Computed values

With r²SCAN, we obtain for Ca interstitial in a-Si2N2O (charge 0, mean over cells' lowest sites) (remark: this method missed its lab check; a learned potential made the glass; the guest binds to a flaw of the glass in some cells) a d_min(Ca–X), X = any neighbouring atom of 2.26 Å.